Computed values

[DFT-r2SCAN] ZrTiMoPd (space group No. 216): average volume of zirconium atoms by Bader partitioning = 13.7 Å3, average volume of titanium atoms by Bader partitioning = 10.8 Å3, average volume of molybdenum atoms by Bader partitioning = 21.7 Å3, average volume of palladium atoms by Bader partitioning = 21.3 Å3